In6Al2P7Sb [R3m], neutral Sb-on-In antisite (site 4 of 6), 48-atom cell by HSE06 -> theoretical largest eigenvalue gap in the neighborhood of the Fermi level 0.607 eV, theoretical energy of the lowest unoccupied state relative to the highest occupied state 0.607 eV
Bi4Ge3O12 [I-43d], Si substituting for Ge, 1 in 6 by r2SCAN+D3(BJ)-ATM -> theoretical largest eigenvalue gap in the neighborhood of the Fermi level 4.194 eV, theoretical energy of the lowest unoccupied state relative to the highest occupied state 4.194 eV [measured: undoped Bi4Ge3O12 (eulytite, I-43d): band gap = 4.1 eV (298 K, approximate)]
Ag2SnTe3 [#9] by GGA-PBEsol -> theoretical largest eigenvalue gap in the neighborhood of the Fermi level 0.460 eV, theoretical energy of the lowest unoccupied state relative to the highest occupied state 0.099 eV [measured: Ag2SnTe3 (phase not stated): band gap = 0.08 eV (thermal gap, transport)]
LiCa3SbO6 [#167], Zn_Ca defect, 1-in-12 replacement by HSE06 -> theoretical largest eigenvalue gap in the neighborhood of the Fermi level 5.040 eV, theoretical energy of the lowest unoccupied state relative to the highest occupied state 5.040 eV
MgCdS2 [#26] by HSE06 -> theoretical largest eigenvalue gap in the neighborhood of the Fermi level 3.247 eV, theoretical energy of the lowest unoccupied state relative to the highest occupied state 3.247 eV
K2CuSb [#63], Cs_K defect, 1-in-16 replacement by Hartree-Fock -> theoretical largest eigenvalue gap in the neighborhood of the Fermi level 6.952 eV, theoretical energy of the lowest unoccupied state relative to the highest occupied state 6.952 eV
Cs2IrOCl5 [Cmcm] by HISS -> theoretical largest eigenvalue gap in the neighborhood of the Fermi level 3.558 eV, theoretical energy of the lowest unoccupied state relative to the highest occupied state 3.558 eV, maximum local spin moment 0.879 μ_B
Ga2Al2N3P [#35] by HSE06 -> theoretical largest eigenvalue gap in the neighborhood of the Fermi level 0.833 eV, theoretical energy of the lowest unoccupied state relative to the highest occupied state 0.833 eV
Mg3Sn5O8 [#6], V_Sn^{×} defect (site 4 of 5), 32-atom supercell by rVV10 -> theoretical largest eigenvalue gap in the neighborhood of the Fermi level 1.479 eV, theoretical energy of the lowest unoccupied state relative to the highest occupied state 0.000 eV
InSiS3, sheet by LDA -> theoretical largest eigenvalue gap in the neighborhood of the Fermi level 1.249 eV, theoretical energy of the lowest unoccupied state relative to the highest occupied state 1.249 eV
InAlAsSb [#160] by HSE06 -> theoretical largest eigenvalue gap in the neighborhood of the Fermi level 0.729 eV, theoretical energy of the lowest unoccupied state relative to the highest occupied state 0.729 eV
potassium tribromide [#166], Se_Br defect (2-fold site), 1-in-24 replacement by HSE06 (remark: doubtful: the run may have ended in a false, metastable or unconverged electronic or spin state) -> theoretical largest eigenvalue gap in the neighborhood of the Fermi level 1.538 eV, theoretical energy of the lowest unoccupied state relative to the highest occupied state 0.000 eV